{"formula": "Zr2Sn", "sg": "Pnma", "case": "neutral Zr interstitial, 24-atom cell", "xc": "DFT-HSE06", "density of states N(E) averaged over approximately E_F ± 0.4 eV [states/eV per atom]": 0.581}